Simulation summary

formula	symmetry	method	result
Ba1 Cu3 Sb2	C2/m, #12	r2SCAN	formation energy per atom -0.41 eV atom⁻¹
Eu2 Na1 Zn1	P4/mmm, #123	r²SCAN+rVV10	shear modulus of elasticity 12 GPa; modulus of elasticity 30 GPa
C3 Mo2 Zr2	C2/m, #12	PBEsol	shear modulus of elasticity 114 GPa; modulus of elasticity 291 GPa
OsSbTe	P21/c	HSE06	calculated E_gap 1.65 eV